compound, symmetry, case, theory, remark, result
CoSi₂, Fm3̄m, "unsupported (111) film with a thickness of 1.12 nm, made, 11 atomic planes, both surfaces truncated at the Si plane 1.53 Å above the next Si plane, current in the [101̄] direction at 300 K", PBEsol on rescaled r²SCAN geometries, not checked against measurements, "G_ball/W 10.8 G₀/nm; ballistic conductance per unit cross-sectional area 0.742 ×10¹⁵ S/m²; ballistic G/A as a fraction of the bulk value 0.923; relative conductivity σ/σ_bulk (constant-τ approximation, same τ for both) 0.621"
NiAl, Pm3̄m, "unsupported (110) film with a thickness of 1.82 nm, made, 9 atomic layers thick, [001] transport direction, T = 300 K", RPBE on rescaled r²SCAN geometries, not checked against measurements, conductance per unit width in the ballistic limit (Fermi energy shifted by -0.2 eV) 23.2 G₀/nm; conductance per unit width in the ballistic limit (Fermi energy shifted by -0.1 eV) 23.0 G₀/nm; conductance per unit width in the ballistic limit (Fermi energy shifted by +0.1 eV) 21.8 G₀/nm; conductance per unit width in the ballistic limit (Fermi energy shifted by +0.2 eV) 20.9 G₀/nm
Ir, Fm3̄m, "unsupported (110) film with a thickness of 1.09 nm, made, 8 layers of atoms, upper face decorated with ordered fluorine adatoms (9.5 nm⁻²), J ∥ [001], T = 300 K", RPBE on rescaled r²SCAN geometries, not checked against measurements; functionals differ widely on its moments, "G_ball/W 12.4 G₀/nm; ballistic conductance per unit cross-sectional area 0.875 ×10¹⁵ S/m²; ballistic G/A as a fraction of the bulk value 0.435; relative conductivity σ/σ_bulk (constant-τ approximation, same τ for both) 0.190"
Ag, Fm3̄m, "unsupported (111) film with a thickness of 1.9 nm, made, 8 atomic layers thick, [101̄] transport direction, T = 300 K", RPBE on rescaled r²SCAN geometries, not checked against measurements, conductance per unit width in the ballistic limit (Fermi energy shifted by -0.2 eV) 20.9 G₀/nm; conductance per unit width in the ballistic limit (Fermi energy shifted by -0.1 eV) 21.2 G₀/nm; conductance per unit width in the ballistic limit (Fermi energy shifted by +0.1 eV) 21.8 G₀/nm; conductance per unit width in the ballistic limit (Fermi energy shifted by +0.2 eV) 21.9 G₀/nm
Mo, Im3̄m, "unsupported (111) film with a thickness of 0.91 nm, made, 10 atomic layers thick, [101̄] transport direction, T = 300 K", RPBE on rescaled r²SCAN geometries, not checked against measurements, "G_ball/W 6.51 G₀/nm; ballistic conductance per unit cross-sectional area 0.550 ×10¹⁵ S/m²; ballistic G/A as a fraction of the bulk value 0.471; relative conductivity σ/σ_bulk (constant-τ approximation, same τ for both) 0.184"
MoP, P6̄m2, "unsupported (0001) film with a thickness of 1.75 nm, made, conduction along [112̄0] at 300 K, ordered array of 5.5 fluorine adatoms per nm² on the upper face of 11 atomic layers ending in molybdenum on both sides", PBEsol + non-self-consistent spin-orbit coupling on rescaled r²SCAN geometries, not checked against measurements, conductance per unit width in the ballistic limit (Fermi energy shifted by -0.2 eV) 13.5 G₀/nm; conductance per unit width in the ballistic limit (Fermi energy shifted by -0.1 eV) 12.0 G₀/nm; conductance per unit width in the ballistic limit (Fermi energy shifted by +0.1 eV) 12.7 G₀/nm; conductance per unit width in the ballistic limit (Fermi energy shifted by +0.2 eV) 12.4 G₀/nm
Os, P6₃/mmc, "unsupported (0001) film with a thickness of 0.43 nm, made, 2 atomic layers thick, [112̄0] transport direction, T = 300 K", PBEsol on rescaled r²SCAN geometries, not checked against measurements, "G_ball/W 9.42 G₀/nm; ballistic conductance per unit cross-sectional area 1.70 ×10¹⁵ S/m²; ballistic G/A as a fraction of the bulk value 1.43; relative conductivity σ/σ_bulk (constant-τ approximation, same τ for both) 1.07"
TiSi₂, Fddd, "unsupported (001) film with a thickness of 2.34 nm, made, cell axes a, b, c in order of increasing length, atomic layers: 11, temperature: 300 K, transport direction: [11̄0]", RPBE on rescaled r²SCAN geometries, not checked against measurements, "G_ball/W 12.8 G₀/nm; ballistic conductance per unit cross-sectional area 0.420 ×10¹⁵ S/m²; ballistic G/A as a fraction of the bulk value 0.686; relative conductivity σ/σ_bulk (constant-τ approximation, same τ for both) 0.455"
CoSi, P213, "free-standing 0.44 nm thick (100) film, 8 atomic layers, both faces Co/Si-terminated and cut 1.32 Å above the next Co/Si layer, 300 K, current along the more conductive in-plane <100> axis", r²SCAN, "not checked against measurements; magnetic here, unlike the bulk, perhaps spuriously; functionals differ widely on its moments", conductance per unit width in the ballistic limit (Fermi energy shifted by -0.2 eV) 1.35 G₀/nm; conductance per unit width in the ballistic limit (Fermi energy shifted by -0.1 eV) 1.47 G₀/nm; conductance per unit width in the ballistic limit (Fermi energy shifted by +0.1 eV) 1.68 G₀/nm; conductance per unit width in the ballistic limit (Fermi energy shifted by +0.2 eV) 2.43 G₀/nm
RuAl, Pm3̄m, "unsupported (110) film with a thickness of 0.63 nm, made, 3 layers of atoms, upper face decorated with ordered nitrogen adatoms (7.9 nm⁻²), J ∥ [11̄0], T = 300 K", r²SCAN, not checked against measurements, conductance per unit width in the ballistic limit (Fermi energy shifted by -0.2 eV) 4.16 G₀/nm; conductance per unit width in the ballistic limit (Fermi energy shifted by -0.1 eV) 3.78 G₀/nm; conductance per unit width in the ballistic limit (Fermi energy shifted by +0.1 eV) 2.92 G₀/nm; conductance per unit width in the ballistic limit (Fermi energy shifted by +0.2 eV) 3.33 G₀/nm
Au, Fm3̄m, "unsupported (111) film with a thickness of 2.38 nm, made, 10 atomic layers thick, [12̄1] transport direction, T = 300 K", PBEsol on rescaled r²SCAN geometries, not checked against measurements, "G_ball/W 26.0 G₀/nm; ballistic conductance per unit cross-sectional area 0.854 ×10¹⁵ S/m²; ballistic G/A as a fraction of the bulk value 0.967; relative conductivity σ/σ_bulk (constant-τ approximation, same τ for both) 0.960"
Al₃Ti, I4/mmm, "unsupported (001) film with a thickness of 1.07 nm, made, D022 structure, 5 atomic layers, both faces Al-terminated, 300 K, current along [010]", PBEsol on rescaled r²SCAN geometries, not checked against measurements, "G_ball/W 5.77 G₀/nm; ballistic conductance per unit cross-sectional area 0.418 ×10¹⁵ S/m²; ballistic G/A as a fraction of the bulk value 0.761; relative conductivity σ/σ_bulk (constant-τ approximation, same τ for both) 0.558"
NiSi, Pnma, "unsupported (010) film with a thickness of 0.17 nm, made, 1-atomic-layer slab, [001] transport direction, 300 K", RPBE on rescaled r²SCAN geometries, "not checked against measurements; as cut, the layer is separate chains rather than a bonded sheet; partly reconstructed from the ideal cut", conductance per unit width in the ballistic limit (Fermi energy shifted by -0.2 eV) 2.75 G₀/nm; conductance per unit width in the ballistic limit (Fermi energy shifted by -0.1 eV) 2.27 G₀/nm; conductance per unit width in the ballistic limit (Fermi energy shifted by +0.1 eV) 1.04 G₀/nm; conductance per unit width in the ballistic limit (Fermi energy shifted by +0.2 eV) 0.832 G₀/nm
PtAl, P2₁3, "unsupported (100) film with a thickness of 0.73 nm, made, thickness: 6 atomic layers, termination on both faces: Al/Pt cut 0.92 Å above the next Al/Pt layer, temperature: 300 K, current direction: more conductive in-plane <100>", PBEsol + non-self-consistent spin-orbit coupling on rescaled r²SCAN geometries, not checked against measurements, "G_ball/W 4.22 G₀/nm; ballistic conductance per unit cross-sectional area 0.447 ×10¹⁵ S/m²; ballistic G/A as a fraction of the bulk value 2.26; relative conductivity σ/σ_bulk (constant-τ approximation, same τ for both) 2.12"
MoSi₂, I4/mmm, "unsupported (001) film with a thickness of 0.39 nm, made, 3 atomic planes, Si termination top and bottom, bulk-truncated d_12(Si–Mo) = 1.29 Å, 300 K, I ∥ [010]", PBEsol on rescaled r²SCAN geometries, not checked against measurements; the relaxation wasn't fully converged; functionals differ widely on its moments, "G_ball/W 8.41 G₀/nm; ballistic conductance per unit cross-sectional area 1.67 ×10¹⁵ S/m²; ballistic G/A as a fraction of the bulk value 14.2; relative conductivity σ/σ_bulk (constant-τ approximation, same τ for both) 11.4"
Al₃Sc, Pm3̄m, "unsupported (111) film with a thickness of 1.18 nm, made, 5 layers of atoms, upper face decorated with ordered fluorine adatoms (3.5 nm⁻²), J ∥ [12̄1], T = 300 K", r²SCAN, not checked against measurements, conductance per unit width in the ballistic limit (Fermi energy shifted by -0.2 eV) 5.18 G₀/nm; conductance per unit width in the ballistic limit (Fermi energy shifted by -0.1 eV) 4.09 G₀/nm; conductance per unit width in the ballistic limit (Fermi energy shifted by +0.1 eV) 4.65 G₀/nm; conductance per unit width in the ballistic limit (Fermi energy shifted by +0.2 eV) 4.80 G₀/nm
PtSi, Pnma, "unsupported (010) film with a thickness of 0.9 nm, made, 5 atomic layers thick, [100] transport direction, T = 300 K", r²SCAN, not checked against measurements, conductance per unit width in the ballistic limit (Fermi energy shifted by -0.2 eV) 5.00 G₀/nm; conductance per unit width in the ballistic limit (Fermi energy shifted by -0.1 eV) 4.91 G₀/nm; conductance per unit width in the ballistic limit (Fermi energy shifted by +0.1 eV) 4.41 G₀/nm; conductance per unit width in the ballistic limit (Fermi energy shifted by +0.2 eV) 4.73 G₀/nm
Cu, Fm3̄m, "unsupported (110) film with a thickness of 5.06 nm, made, 40 atomic layers thick, [001] transport direction, T = 300 K", PBEsol on rescaled r²SCAN geometries, not checked against measurements, conductance per unit width in the ballistic limit (Fermi energy shifted by -0.2 eV) 62.9 G₀/nm; conductance per unit width in the ballistic limit (Fermi energy shifted by -0.1 eV) 63.8 G₀/nm; conductance per unit width in the ballistic limit (Fermi energy shifted by +0.1 eV) 64.3 G₀/nm; conductance per unit width in the ballistic limit (Fermi energy shifted by +0.2 eV) 64.7 G₀/nm
NiSi₂, Fm3̄m, "unsupported (111) film with a thickness of 2.18 nm, made, 21 atomic planes, Si termination top and bottom, bulk-truncated d_12(Si–Ni) = 0.78 Å, 300 K, I ∥ [12̄1]", RPBE on rescaled r²SCAN geometries, not checked against measurements, "G_ball/W 14.8 G₀/nm; ballistic conductance per unit cross-sectional area 0.519 ×10¹⁵ S/m²; ballistic G/A as a fraction of the bulk value 0.836; relative conductivity σ/σ_bulk (constant-τ approximation, same τ for both) 0.679"
Ru, P6₃/mmc, "unsupported (0001) film with a thickness of 0.64 nm, made, 3 layers of atoms, upper face decorated with ordered fluorine adatoms (7.9 nm⁻²), J ∥ [112̄0], T = 300 K", r²SCAN, not checked against measurements, conductance per unit width in the ballistic limit (Fermi energy shifted by -0.2 eV) 11.4 G₀/nm; conductance per unit width in the ballistic limit (Fermi energy shifted by -0.1 eV) 11.6 G₀/nm; conductance per unit width in the ballistic limit (Fermi energy shifted by +0.1 eV) 11.8 G₀/nm; conductance per unit width in the ballistic limit (Fermi energy shifted by +0.2 eV) 11.9 G₀/nm
CoAl, Pm3̄m, "unsupported (100) film with a thickness of 1.84 nm, made, conduction along [010] at 300 K, 13 layers of atoms, each face ending in aluminum", r²SCAN on rescaled PBEsol geometries, not checked against measurements, conductance per unit width in the ballistic limit (Fermi energy shifted by -0.2 eV) 12.5 G₀/nm; conductance per unit width in the ballistic limit (Fermi energy shifted by -0.1 eV) 12.4 G₀/nm; conductance per unit width in the ballistic limit (Fermi energy shifted by +0.1 eV) 11.8 G₀/nm; conductance per unit width in the ballistic limit (Fermi energy shifted by +0.2 eV) 13.8 G₀/nm
Al, Fm3̄m, "unsupported (111) film with a thickness of 1.15 nm, made, 5 layers of atoms, upper face decorated with ordered hydrogen adatoms (7.3 nm⁻²), J ∥ [12̄1], T = 300 K", r²SCAN, not checked against measurements; the adsorbed layer is unstable against desorbing as molecules, conductance per unit width in the ballistic limit (Fermi energy shifted by -0.2 eV) 14.9 G₀/nm; conductance per unit width in the ballistic limit (Fermi energy shifted by -0.1 eV) 15.1 G₀/nm; conductance per unit width in the ballistic limit (Fermi energy shifted by +0.1 eV) 14.5 G₀/nm; conductance per unit width in the ballistic limit (Fermi energy shifted by +0.2 eV) 14.4 G₀/nm
Rh, Fm3̄m, "unsupported (110) film with a thickness of 0.67 nm, made, 5 layers of atoms, upper face decorated with ordered fluorine adatoms (9.8 nm⁻²), J ∥ [11̄0], T = 300 K", PBEsol on rescaled r²SCAN geometries, not checked against measurements; functionals differ widely on its moments, conductance per unit width in the ballistic limit (Fermi energy shifted by -0.2 eV) 11.5 G₀/nm; conductance per unit width in the ballistic limit (Fermi energy shifted by -0.1 eV) 12.6 G₀/nm; conductance per unit width in the ballistic limit (Fermi energy shifted by +0.1 eV) 13.9 G₀/nm; conductance per unit width in the ballistic limit (Fermi energy shifted by +0.2 eV) 12.6 G₀/nm
Co, P63/mmc, "free-standing 1.06 nm thick (10-10) film, 10 atomic layers, both faces Co-terminated and cut 0.71 Å above the next layer, 300 K, current along [0001]", r²SCAN on rescaled PBEsol geometries, not checked against measurements, "G_ball/W 13.8 G₀/nm; ballistic conductance per unit cross-sectional area 0.997 ×10¹⁵ S/m²; ballistic G/A as a fraction of the bulk value 0.730; relative conductivity σ/σ_bulk (constant-τ approximation, same τ for both) 0.734; G↑/(G↑ + G↓) in the ballistic limit (↑ = majority spin) 46 %"
VSi₂, P6₂22, "unsupported (0001) film with a thickness of 0.63 nm, made, 3 atomic layers thick, [112̄0] transport direction, T = 300 K", RPBE on rescaled r²SCAN geometries, not checked against measurements, conductance per unit width in the ballistic limit (Fermi energy shifted by -0.2 eV) 3.47 G₀/nm; conductance per unit width in the ballistic limit (Fermi energy shifted by -0.1 eV) 2.25 G₀/nm; conductance per unit width in the ballistic limit (Fermi energy shifted by +0.1 eV) 2.90 G₀/nm; conductance per unit width in the ballistic limit (Fermi energy shifted by +0.2 eV) 4.47 G₀/nm
IrAl, Pm3̄m, "unsupported (100) film with a thickness of 0.75 nm, made, conduction along [010] at 300 K, 5 layers of atoms, each face ending in aluminum", RPBE on rescaled r²SCAN geometries, not checked against measurements, "G_ball/W 5.08 G₀/nm; ballistic conductance per unit cross-sectional area 0.520 ×10¹⁵ S/m²; ballistic G/A as a fraction of the bulk value 1.51; relative conductivity σ/σ_bulk (constant-τ approximation, same τ for both) 0.883; max(G_up, G_down)/G_total in the ballistic limit 50 %"
TiSi, Pnma, "unsupported (010) film with a thickness of 1.09 nm, made, 6 atomic layers thick, [100] transport direction, T = 300 K", r²SCAN, not checked against measurements, conductance per unit width in the ballistic limit (Fermi energy shifted by -0.2 eV) 3.63 G₀/nm; conductance per unit width in the ballistic limit (Fermi energy shifted by -0.1 eV) 3.10 G₀/nm; conductance per unit width in the ballistic limit (Fermi energy shifted by +0.1 eV) 3.65 G₀/nm; conductance per unit width in the ballistic limit (Fermi energy shifted by +0.2 eV) 3.64 G₀/nm